## RuIrNiCu(110) slab in Pmm2, film thickness 4.4 Å
DFT-LDA results
D(E) averaged from about 0.2 eV below to about 0.2 eV above E_F: 1.394 states/eV per atom

## ThOS in P4/nmm, (100) surface, 9.8 Å film
DFT (PBEsol) results
ionisation energy: 4.8 eV